First-principles data

We ran DFT-PBEsol on V_Bi⁰ in a sheet of BiSbTe3 (20-atom cell) (remark: doubtful: the moment doesn't fit the electron count, so bands are partly filled on this k-mesh) and found that its computed width of the largest electronic gap close to EF is 0.754 eV and its computed ε(lowest unoccupied) − ε(highest occupied) is 0.000 eV.